First-principles data

* DyAlWO6 in Pna21, (310) surface: r²SCAN surface energy γ 1.1 J/m^2
* tetragonal MgO4Pt2 in I4_1/a, no. 88: r²SCAN calculated band gap 0.0 eV